Within PBEsol+SOC, CaPtIn₂ (Cmcm) is found to have a critical temperature for superconductivity with Coulomb parameter μ* = 0.10 of 0.00 K and a critical temperature for superconductivity with Coulomb parameter μ* = 0.16 of 0.00 K.
Within DFT-r2SCAN, CaHgSn (P6₃mc) is found to have a critical temperature for superconductivity with Coulomb parameter μ* = 0.10 of 0.00 K and a critical temperature for superconductivity with Coulomb parameter μ* = 0.16 of 0.00 K.
Within DFT-r2SCAN, Zr₆ON (R32) is found to have a critical temperature for superconductivity with Coulomb parameter μ* = 0.10 of 3.5 K and a critical temperature for superconductivity with Coulomb parameter μ* = 0.16 of 1.2 K.
RhSn (P2₁3) was studied in DFT-r2SCAN, where its critical temperature for superconductivity with Coulomb parameter μ* = 0.10 equals 0.00 K and its critical temperature for superconductivity with Coulomb parameter μ* = 0.16 equals 0.00 K.
Within PBEsol+SOC, V₆SnSb (Pm3̄) is found to have a critical temperature for superconductivity with Coulomb parameter μ* = 0.10 of 4.7 K and a critical temperature for superconductivity with Coulomb parameter μ* = 0.16 of 2.0 K.
Sc₃Zn₃N (Fd3̄m) was studied in DFT-r2SCAN, where its critical temperature for superconductivity with Coulomb parameter μ* = 0.10 equals 0.00 K and its critical temperature for superconductivity with Coulomb parameter μ* = 0.16 equals 0.00 K.
Within DFT-r2SCAN, CaScPt₂ (P4/mmm) is found to have a critical temperature for superconductivity with Coulomb parameter μ* = 0.10 of 0.00 K and a critical temperature for superconductivity with Coulomb parameter μ* = 0.16 of 0.00 K.
Within DFT-r2SCAN, WNiP₂ (P6₃/mmc) is found to have a critical temperature for superconductivity with Coulomb parameter μ* = 0.10 of 0.00 K and a critical temperature for superconductivity with Coulomb parameter μ* = 0.16 of 0.00 K.
211 MAX phase Ta₂AlC was studied in PBEsol+SOC, where its critical temperature for superconductivity with Coulomb parameter μ* = 0.10 equals 0.25 K and its critical temperature for superconductivity with Coulomb parameter μ* = 0.16 equals 0.00 K.
Within PBEsol+SOC, CaAuIn2 (Cmcm) is found to have a critical temperature for superconductivity with Coulomb parameter μ* = 0.10 of 0.00 K and a critical temperature for superconductivity with Coulomb parameter μ* = 0.16 of 0.00 K.
Within PBEsol+SOC, Hf₄GaGe (I422) is found to have a critical temperature for superconductivity with Coulomb parameter μ* = 0.10 of 0.22 K and a critical temperature for superconductivity with Coulomb parameter μ* = 0.16 of 0.00 K.
Within DFT-r2SCAN, LaAuAl₃ (I4mm) is found to have a critical temperature for superconductivity with Coulomb parameter μ* = 0.10 of 0.00 K and a critical temperature for superconductivity with Coulomb parameter μ* = 0.16 of 0.00 K.